Calculated properties

- Ag5PdTe6 (space group C2/m): r2SCAN+rVV10 ε_1 at 633 nm -11, imaginary relative permittivity (2nk) at 633 nm 7.0
- La5In2Ga (space group Pbam): r2SCAN ε_1 at 633 nm -4.2, imaginary relative permittivity (2nk) at 633 nm 23
- AsLa₄S₂Sb (space group No. 10): r2SCAN+rVV10 ε_1 at 633 nm 6.7, imaginary relative permittivity (2nk) at 633 nm 4.1
- Te₂Zr₃ (space group No. 139): r2SCAN+rVV10 ε_1 at 633 nm 9.9, imaginary relative permittivity (2nk) at 633 nm 8.8
- Ga₃RuY₂ (space group No. 166): r2SCAN ε_1 at 633 nm 0.55, imaginary relative permittivity (2nk) at 633 nm 19
- Al₄LaNi₂Zn (space group No. 71): r2SCAN ε_1 at 633 nm 0.81, imaginary relative permittivity (2nk) at 633 nm 17
- Al₅HfRu (space group No. 123): r2SCAN ε_1 at 633 nm 2.4, imaginary relative permittivity (2nk) at 633 nm 23
- Au₂KRbTe₂ (space group No. 164): r2SCAN+rVV10 ε_1 at 633 nm 6.2, imaginary relative permittivity (2nk) at 633 nm 3.5
- YTi3Bi4 (space group Fmmm): r2SCAN ε_1 at 633 nm 2.5, imaginary relative permittivity (2nk) at 633 nm 23
- BCa₂Ir (space group No. 160): r2SCAN+rVV10 ε_1 at 633 nm 0.70, imaginary relative permittivity (2nk) at 633 nm 7.2
- Ta2CSe2 (space group R-3m): r2SCAN+rVV10 ε_1 at 633 nm 6.6, imaginary relative permittivity (2nk) at 633 nm 7.3
- Y5Ag2Bi (space group I4/mcm): r2SCAN ε_1 at 633 nm -3.6, imaginary relative permittivity (2nk) at 633 nm 12
- AgMgPd₂ (space group No. 123): r2SCAN ε_1 at 633 nm -4.7, imaginary relative permittivity (2nk) at 633 nm 19
- LaNiCu2Al4 (space group R-3m): r2SCAN ε_1 at 633 nm 0.93, imaginary relative permittivity (2nk) at 633 nm 19
- Ir₃Mg₂NiSn₄ (space group No. 115): r2SCAN ε_1 at 633 nm -6.2, imaginary relative permittivity (2nk) at 633 nm 21
- BiC₂InSc₄ (space group No. 187): r2SCAN ε_1 at 633 nm 0.14, imaginary relative permittivity (2nk) at 633 nm 14
- BaPd₂Si₂ (space group No. 12): r2SCAN ε_1 at 633 nm -0.73, imaginary relative permittivity (2nk) at 633 nm 16
- Li3SmBi2 (space group P-3m1): r2SCAN ε_1 at 633 nm 8.8, imaginary relative permittivity (2nk) at 633 nm 16
- NiSr₃ (space group No. 63): r2SCAN+rVV10 ε_1 at 633 nm -8.3, imaginary relative permittivity (2nk) at 633 nm 12
- Ge₂Sc₃ (space group No. 148): r2SCAN ε_1 at 633 nm 3.1, imaginary relative permittivity (2nk) at 633 nm 18
- Ni₆PSn₂ (space group No. 189): r2SCAN ε_1 at 633 nm -5.0, imaginary relative permittivity (2nk) at 633 nm 24
- Ca₂P₂Pd (space group No. 12): r2SCAN ε_1 at 633 nm 9.3, imaginary relative permittivity (2nk) at 633 nm 8.7
- ScGeTe3 (space group P21/m): r2SCAN+rVV10 ε_1 at 633 nm 13, imaginary relative permittivity (2nk) at 633 nm 9.7
- Ca₂GaZn₂ (space group No. 12): r2SCAN ε_1 at 633 nm -7.4, imaginary relative permittivity (2nk) at 633 nm 16